[r²SCAN] YRu2IrB [No. 123], 99Ru Mössbauer parameters: isomer shift against Ru metal (Ru) = -0.31 mm/s, quadrupole coupling (Ru) = -0.67 mm/s, field gradient Vzz (Ru) = -8.63 ×10²¹ V/m², field gradient's asymmetry (Ru) = 0.10
[r²SCAN] La2Ru2Ge2B [No. 12], 99Ru Mössbauer parameters: isomer shift against Ru metal (Ru) = -0.19 mm/s, quadrupole coupling (Ru) = 0.19 mm/s, field gradient Vzz (Ru) = 2.44 ×10²¹ V/m², field gradient's asymmetry (Ru) = 0.52
[r²SCAN] Ba5Ru2O9Cl2 [No. 194], 99Ru Mössbauer parameters: isomer shift against Ru metal (Ru) = 0.06 mm/s, quadrupole coupling (Ru) = -0.08 mm/s, field gradient Vzz (Ru) = -1.03 ×10²¹ V/m², field gradient's asymmetry (Ru) = 0.12
[r²SCAN] Sr2RuCu3Ge4 [No. 115], 99Ru Mössbauer parameters: isomer shift against Ru metal (Ru) = -0.37 mm/s, quadrupole coupling (Ru) = -0.33 mm/s, field gradient Vzz (Ru) = -4.20 ×10²¹ V/m², field gradient's asymmetry (Ru) = 0.00
[r²SCAN] U2Ru3Be [No. 166], 99Ru Mössbauer parameters: isomer shift against Ru metal (Ru) = 0.05 mm/s, quadrupole coupling (Ru) = 1.49 mm/s, field gradient Vzz (Ru) = 19.2 ×10²¹ V/m², field gradient's asymmetry (Ru) = 0.41
[r²SCAN] YZrRuIr [No. 216], 99Ru Mössbauer parameters: isomer shift against Ru metal (Ru) = -0.20 mm/s, quadrupole coupling (Ru) = 0.00 mm/s
[r²SCAN] WRuIr2 [No. 63], 99Ru Mössbauer parameters: isomer shift against Ru metal (Ru) = -0.11 mm/s, quadrupole coupling (Ru) = -0.33 mm/s, field gradient Vzz (Ru) = -4.26 ×10²¹ V/m², field gradient's asymmetry (Ru) = 0.21
[r²SCAN] NbFeRuIr [No. 47], 99Ru Mössbauer parameters: isomer shift against Ru metal (Ru) = -0.08 mm/s, quadrupole coupling (Ru) = -0.49 mm/s, field gradient Vzz (Ru) = -6.35 ×10²¹ V/m², field gradient's asymmetry (Ru) = 0.96
[r²SCAN] NbCoRuIn [F-43m], 99Ru Mössbauer spectrum: isomer shift against Ru metal (Ru) = -0.24 mm/s, quadrupole coupling (Ru) = -0.04 mm/s, field gradient Vzz (Ru) = -0.58 ×10²¹ V/m², field gradient's asymmetry (Ru) = 0.00
[r²SCAN] NiRuIr2 [No. 123], 99Ru Mössbauer parameters: isomer shift against Ru metal (Ru) = -0.09 mm/s, quadrupole coupling (Ru) = -0.09 mm/s, field gradient Vzz (Ru) = -1.22 ×10²¹ V/m², field gradient's asymmetry (Ru) = 0.00
[r²SCAN] TaCoRu2 [No. 123], 99Ru Mössbauer parameters: isomer shift against Ru metal (Ru) = 0.04 mm/s
[r²SCAN] Y3RuRh [No. 14], 99Ru Mössbauer parameters: isomer shift against Ru metal (Ru) = 0.09 mm/s, quadrupole coupling (Ru) = 0.57 mm/s, field gradient Vzz (Ru) = 7.36 ×10²¹ V/m², field gradient's asymmetry (Ru) = 0.78
[r²SCAN] La2RuPt3Si4 [No. 115], 99Ru Mössbauer parameters: isomer shift against Ru metal (Ru) = -0.40 mm/s, quadrupole coupling (Ru) = -0.32 mm/s, field gradient Vzz (Ru) = -4.07 ×10²¹ V/m², field gradient's asymmetry (Ru) = 0.00
[r²SCAN] LaRuGa [No. 62], 99Ru Mössbauer parameters: isomer shift against Ru metal (Ru) = -0.17 mm/s, quadrupole coupling (Ru) = -0.57 mm/s, field gradient Vzz (Ru) = -7.42 ×10²¹ V/m², field gradient's asymmetry (Ru) = 0.35
[r²SCAN] Cs2RbRuO4 [C2], 99Ru Mössbauer spectrum: isomer shift against Ru metal (Ru) = 0.26 mm/s, quadrupole coupling (Ru) = 0.09 mm/s, field gradient Vzz (Ru) = 1.11 ×10²¹ V/m², field gradient's asymmetry (Ru) = 0.07
[r²SCAN] RuSiP3O11 [No. 167], 99Ru Mössbauer parameters: isomer shift against Ru metal (Ru) = -0.70 mm/s, quadrupole coupling (Ru) = 1.57 mm/s, field gradient Vzz (Ru) = 20.3 ×10²¹ V/m², field gradient's asymmetry (Ru) = 0.00
[r²SCAN] LaRuPtGe2 [P4/nmm], 99Ru Mössbauer spectrum: isomer shift against Ru metal (Ru) = -0.43 mm/s, quadrupole coupling (Ru) = 0.60 mm/s, field gradient Vzz (Ru) = 7.70 ×10²¹ V/m², field gradient's asymmetry (Ru) = 0.00
[r²SCAN] ScMgRuCu [No. 216], 99Ru Mössbauer parameters: isomer shift against Ru metal (Ru) = -0.13 mm/s, quadrupole coupling (Ru) = 0.00 mm/s
[r²SCAN] Sr2La4Mg2RuO12 [I4/mmm], 99Ru Mössbauer spectrum: isomer shift against Ru metal (Ru) = -0.28 mm/s
[r²SCAN] YCoRuB2 [I-4m2], 99Ru Mössbauer spectrum: isomer shift against Ru metal (Ru) = 0.08 mm/s, quadrupole coupling (Ru) = 1.03 mm/s, field gradient Vzz (Ru) = 13.3 ×10²¹ V/m², field gradient's asymmetry (Ru) = 0.00
[r²SCAN] Hf2RuPt [Cmcm], 99Ru Mössbauer spectrum: isomer shift against Ru metal (Ru) = -0.15 mm/s, quadrupole coupling (Ru) = -0.43 mm/s, field gradient Vzz (Ru) = -5.59 ×10²¹ V/m², field gradient's asymmetry (Ru) = 0.01
[r²SCAN] Hf4Fe3Ru [No. 123], 99Ru Mössbauer parameters: isomer shift against Ru metal (Ru) = -0.04 mm/s, quadrupole coupling (Ru) = 0.04 mm/s, field gradient Vzz (Ru) = 0.57 ×10²¹ V/m², field gradient's asymmetry (Ru) = 0.00
[r²SCAN] RuH [Fm-3m], 99Ru Mössbauer spectrum: isomer shift against Ru metal (Ru) = -0.52 mm/s, quadrupole coupling (Ru) = 0.00 mm/s
[r²SCAN] LaMgRuIn3 [No. 51], 99Ru Mössbauer parameters: isomer shift against Ru metal (Ru) = -0.52 mm/s, quadrupole coupling (Ru) = 0.89 mm/s, field gradient Vzz (Ru) = 11.5 ×10²¹ V/m², field gradient's asymmetry (Ru) = 0.12
[r²SCAN] Y13Ru2 [No. 2], 99Ru Mössbauer parameters: isomer shift against Ru metal (Ru) = 0.36 mm/s, quadrupole coupling (Ru) = -0.10 mm/s, field gradient Vzz (Ru) = -1.27 ×10²¹ V/m², field gradient's asymmetry (Ru) = 0.79
[r²SCAN] ZrRuRhGa [No. 216], 99Ru Mössbauer parameters: isomer shift against Ru metal (Ru) = -0.51 mm/s, quadrupole coupling (Ru) = 0.00 mm/s
[r²SCAN] La2Y2Ru [No. 12], 99Ru Mössbauer parameters: isomer shift against Ru metal (Ru) = 0.33 mm/s, quadrupole coupling (Ru) = -0.66 mm/s, field gradient Vzz (Ru) = -8.46 ×10²¹ V/m², field gradient's asymmetry (Ru) = 0.07
[r²SCAN] Ca2CrRuO6 [No. 12], 99Ru Mössbauer parameters: isomer shift against Ru metal (Ru) = 0.01 mm/s, quadrupole coupling (Ru) = -0.03 mm/s, field gradient Vzz (Ru) = -0.36 ×10²¹ V/m², field gradient's asymmetry (Ru) = 0.94
[r²SCAN] pyrochlore Cd2Ru2O7, 99Ru Mössbauer parameters: isomer shift against Ru metal (Ru) = 0.06 mm/s, quadrupole coupling (Ru) = 0.12 mm/s, field gradient Vzz (Ru) = 1.49 ×10²¹ V/m², field gradient's asymmetry (Ru) = 0.77
[r²SCAN] Sr3Ru4Sn4 [I-43m], 99Ru Mössbauer spectrum: isomer shift against Ru metal (Ru) = -0.42 mm/s, quadrupole coupling (Ru) = -0.19 mm/s, field gradient Vzz (Ru) = -2.46 ×10²¹ V/m², field gradient's asymmetry (Ru) = 0.00
[r²SCAN] Co2RuGa3 [No. 123], 99Ru Mössbauer parameters: isomer shift against Ru metal (Ru) = -0.56 mm/s, quadrupole coupling (Ru) = -0.21 mm/s, field gradient Vzz (Ru) = -2.71 ×10²¹ V/m², field gradient's asymmetry (Ru) = 0.76
[r²SCAN] Ru4InSn6 [No. 121], 99Ru Mössbauer parameters: isomer shift against Ru metal (Ru) = -0.55 mm/s, quadrupole coupling (Ru) = 0.80 mm/s, field gradient Vzz (Ru) = 10.4 ×10²¹ V/m², field gradient's asymmetry (Ru) = 0.27